{"formula": "BaBiCuF7", "sg": "P1", "xc": "r²SCAN", "mean atomic volume [A^3/atom]": 14.3}
{"formula": "(110) CuMnN surface", "sg": "P4/mmm", "xc": "r²SCAN", "E_surf [J/m^2]": 0.99}
{"formula": "Ca5Bi6NiO12Cl6", "sg": "Amm2", "xc": "r2SCAN+rVV10", "mean atomic volume [A^3/atom]": 18.0}
{"formula": "Ag2Be2SnS5", "sg": "P2_1", "xc": "r2SCAN+rVV10", "formation energy from the elements [eV atom⁻¹]": -0.61}
{"formula": "(110) Fe4CoRh3 surface", "sg": "Im-3m", "xc": "r²SCAN", "E_surf [J/m^2]": 2.16}
{"formula": "Mg4Sc5Ti3S16", "sg": "R-3m", "xc": "r²SCAN", "mean atomic volume [A^3/atom]": 21.0}
{"formula": "Bi2IrSe5", "sg": "P2_1/m", "xc": "r2SCAN+rVV10", "net spin moment [Bohr magnetons per atom]": 0.00}
{"formula": "MgBe2P2", "sg": "P-4m2", "xc": "r²SCAN", "computed lowest direct bandgap [eV]": 1.86}